Compound; System; Method; Remark; Result
clean InP(110) with adsorbed ClF3; molecular adsorbate, areal density 0.68 nm⁻²; ωB97M-V//r2SCAN+rVV10; "the same calculation in r2SCAN+rVV10 missed its lab check; at best metastable, as a reacted form is lower in r2SCAN+rVV10"; adsorption energy (negative if bound) -0.60 eV
AlBrI2 adsorbed on Al-terminated D023-ZrAl3(110); -; rev-vdW-DF2; "this method missed its lab check; some starts fell apart, so it may be short-lived"; "adsorption energy (negative if bound) -2.58 eV; formation energy (against Al(s), HBr(g), HI(g) and H2(g)) -5.38 eV"
Si2Cl6 adsorbed on Si-terminated tetragonal MoSi2(112) precovered with 12.1 F per nm²; 1.24 nm² cell; RPBE//rev-vdW-DF2; "the same calculation in rev-vdW-DF2 missed its lab check on clean surfaces; the surface itself rearranges; may include a further rebuilding of the surface"; "adsorption energy (negative if bound) 0.52 eV; change in adsorption energy from the clean surface (positive if weaker) 0.14 eV"
HfCp(NMe2)3 adsorbed on hydroxylated bixbyite In2O3(111), with 3.4 bridging OH per nm²; molecular adsorbate, areal density 0.56 nm⁻²; r2SCAN+rVV10; "not checked against measurements; a bond of the surface opens"; adsorption energy (negative if bound) -1.58 eV
NH3 on CH2CHCH2/Ir(211) at a precoverage of 1.8 CH2CHCH2/nm²; 1.09 nm² surface supercell; optB88-vdW//rev-vdW-DF2; the same calculation in rev-vdW-DF2 missed its lab check on clean surfaces; "adsorption energy (negative if bound) -1.14 eV; change in adsorption energy from the clean surface (positive if weaker) 0.30 eV"
RuCp2 adsorbed on bare anatase TiO2(001); molecular adsorbate, areal density 0.78 nm⁻²; RPBE-D3//r2SCAN+rVV10; "not checked against measurements; the real surface's reconstruction is left out; the surface is metastable, as it has a lower form; a bond of the surface opens"; adsorption energy (negative if bound) -0.77 eV
Mo(N(CH3)2)4 adsorbed on Mo(321) precovered with 3.0 N(CH3)2 per nm²; 1.67 nm² surface supercell; RPBE//rev-vdW-DF2; the same calculation in rev-vdW-DF2 missed its lab check on clean surfaces; adsorption energy (negative if bound) 2.94 eV
AlN(10-10) with one OH on each top Al and one H on each top N, with adsorbed BCl3; molecular adsorbate, areal density 1.08 nm⁻²; r2SCAN+rVV10; "not checked against measurements; the surface is metastable, as it has a lower form; a bond of the surface opens"; adsorption energy (negative if bound) -1.62 eV
Al(CH3)3 adspecies on the Al termination of NiAl(100); -; optB88-vdW//rev-vdW-DF2; "the same calculation in rev-vdW-DF2 missed its lab check; some starts fell apart, so it may be short-lived"; "adsorption energy (negative if bound) -1.47 eV; formation energy (against Al(s), CH4(g) and H2(g)) 0.35 eV"
Al(CH3)3/Rh(111) with 1.9 acac nm⁻² preadsorbed; 1.57 nm² cell, acac: acetylacetonate; r2SCAN+rVV10//rev-vdW-DF2; "the same calculation in rev-vdW-DF2 missed its lab check on clean surfaces; an adsorbed state may be short-lived; the slab's lower magnetic state isn't used"; adsorption energy (negative if bound) -2.29 eV
Si2H6 on the CH3O-modified NbSi2(10-12) slab (silicon termination, initial CH3O surface density 7.8 per nm²); 1.53 nm² surface supercell; rev-vdW-DF2; "this method missed its lab check on clean surfaces; the surface itself rearranges; an adsorbed state may be short-lived; it may split as it lands"; adsorption energy (negative if bound) -0.28 eV
SiMe4 adsorbed on a free monolayer of WSe2; coverage 0.66 per nm², intact; r2SCAN+rVV10; not checked against measurements; adsorption energy (negative if bound) -0.35 eV
GaMe3 adsorbed on fluorinated bixbyite Y2O3(111), with 9.3 F per nm²; molecular adsorbate, areal density 0.52 nm⁻²; rev-vdW-DF2//r2SCAN+rVV10; "not checked against measurements; one of several forms of this termination"; adsorption energy (negative if bound) -1.14 eV
HNMe2 adsorbed on GaN(10-10), with one F on each top Ga and one H on each top N; coverage 1.01 per nm², intact; HSE06-D3//r2SCAN+rVV10; not checked against measurements; adsorption energy (negative if bound) -0.96 eV
adsorbed CH2CCHCCH on IrAl(110) (mixed Al/Ir termination, Al precoverage 11.7 nm⁻²); 1.02 nm² surface supercell; optB88-vdW//rev-vdW-DF2; "the same calculation in rev-vdW-DF2 missed its lab check on clean surfaces; the surface itself rearranges; an adsorbed state may be short-lived"; "adsorption energy (negative if bound) -4.02 eV; change in adsorption energy from the clean surface (positive if weaker) -0.63 eV"
Hf(CH3O)(MeCp)2(CH3) adsorbed on Hf/N-terminated HfN(100); -; rev-vdW-DF2; this method missed its lab check; "adsorption energy (negative if bound) -2.26 eV; formation energy (against Hf(s), CH4(g), H2O(g) and H2(g)) 9.02 eV"
O3 on Ru(0001) precovered with C(CH2)3 (trimethylenemethane) at 2.0 per nm²; 1.02 nm² cell, tmm: trimethylenemethane; optB88-vdW//rev-vdW-DF2; "the same calculation in rev-vdW-DF2 missed its lab check on clean surfaces; an adsorbed state may be short-lived; it may split as it lands"; adsorption energy (negative if bound) -3.23 eV
ZnEt2 adsorbed on bare GaSb(110); coverage 0.63 per nm², intact; rev-vdW-DF2//r2SCAN+rVV10; "the same calculation in r2SCAN+rVV10 missed its lab check; at best metastable, as a reacted form is lower in r2SCAN+rVV10"; adsorption energy (negative if bound) -0.63 eV
aniline adsorbed on Pt(111), with a quarter layer of O in fcc hollows (2×2); molecular adsorbate, areal density 0.94 nm⁻²; vdW-DF2; "not checked against measurements; a bond of the surface opens"; adsorption energy (negative if bound) 0.24 eV
benzene adsorbed on bare monoclinic HfO2(-111); molecular adsorbate, areal density 0.76 nm⁻²; ωB97M-V//r2SCAN+rVV10; -; adsorption energy (negative if bound) -1.02 eV
atomic I adsorbed on Ni/Si-terminated NiSi(111) precovered with 7.8 Ni per nm²; 1.16 nm² cell; RPBE//rev-vdW-DF2; the same calculation in rev-vdW-DF2 missed its lab check on clean surfaces; "adsorption energy (negative if bound) -2.79 eV; change in adsorption energy from the clean surface (positive if weaker) -0.46 eV"
Si2Cl6 adsorbed on the mixed cobalt/silicon-terminated (100) face of CoSi already covered with 3.4 PF3 species per square nanometer; 1.17 nm² surface supercell; optB88-vdW//rev-vdW-DF2; the same calculation in rev-vdW-DF2 missed its lab check on clean surfaces; adsorption energy (negative if bound) -1.25 eV
SiF2 adsorbed on Si-terminated ZrSi2(021) (axes c < a < b); -; optB88-vdW//rev-vdW-DF2; the same calculation in rev-vdW-DF2 missed its lab check; "adsorption energy (negative if bound) -2.03 eV; formation energy (against HF(g), SiH4(g) and H2(g)) -3.23 eV"
NF3 adsorbed on α-cristobalite SiO2(101) with 4.9 F per nm²; molecular adsorbate, areal density 0.61 nm⁻²; ωB97M-V//r2SCAN+rVV10; not checked against measurements; adsorption energy (negative if bound) -0.21 eV
CH4 adsorbed on Si/Ti-terminated Ti5Si3(0001); -; optB88-vdW//rev-vdW-DF2; "the same calculation in rev-vdW-DF2 missed its lab check; the program warned about an electronic state"; adsorption energy (negative if bound) -0.24 eV
Ni(CH2CHCH2)2 on NiSi2(111) with Si termination and an I precoverage of 5.2 per nm²; 1.15 nm² surface supercell; RPBE//rev-vdW-DF2; the same calculation in rev-vdW-DF2 missed its lab check on clean surfaces; "adsorption energy (negative if bound) 0.60 eV; change in adsorption energy from the clean surface (positive if weaker) 2.12 eV"
SiCl4 adsorbed on Si-terminated C54-TiSi2(111) precovered with 8.8 CH3 per nm²; 1.36 nm² cell; r2SCAN+rVV10//rev-vdW-DF2; "the same calculation in rev-vdW-DF2 missed its lab check on clean surfaces; the surface itself rearranges; may include a further rebuilding of the surface"; "adsorption energy (negative if bound) -0.37 eV; change in adsorption energy from the clean surface (positive if weaker) 0.02 eV"
Ni(CH2CHCH2)2 on Ni-terminated δ-Ni2Si(100) (b < a < c setting) with 6.7 CH3 nm⁻² preadsorbed; 1.05 nm² surface supercell; optB88-vdW//rev-vdW-DF2; the same calculation in rev-vdW-DF2 missed its lab check on clean surfaces; adsorption energy (negative if bound) -0.66 eV
BCl3 on the fluorinated (0001) surface of wurtzite ZnO, bridging F density 5.6 nm⁻²; molecular adsorbate, areal density 0.92 nm⁻²; RPBE-D3//r2SCAN+rVV10; "not checked against measurements; the slab has an unscreened polarization field; a bond of the surface opens"; adsorption energy (negative if bound) -1.83 eV
hydroxylated α-Al2O3(0001) with 5.1 terminal OH and 5.1 bridging OH per nm², with WF6 adsorbed; molecular adsorbate, areal density 0.73 nm⁻²; HSE06-D3//r2SCAN+rVV10; "not checked against measurements; at best metastable, as a reacted form is lower in r2SCAN+rVV10"; adsorption energy (negative if bound) -1.04 eV
TaCl5 adsorbed on Al-terminated Al3Ta(110) precovered with 5.0 C2H5 per nm²; 1.4 nm² cell; optB88-vdW//rev-vdW-DF2; the same calculation in rev-vdW-DF2 missed its lab check on clean surfaces; adsorption energy (negative if bound) -0.59 eV
SiH4 on Si-precovered (8.9 nm⁻²), Si-terminated Mo3Si(110); 1.35 nm² surface supercell; RPBE//rev-vdW-DF2; the same calculation in rev-vdW-DF2 missed its lab check on clean surfaces; adsorption energy (negative if bound) 0.13 eV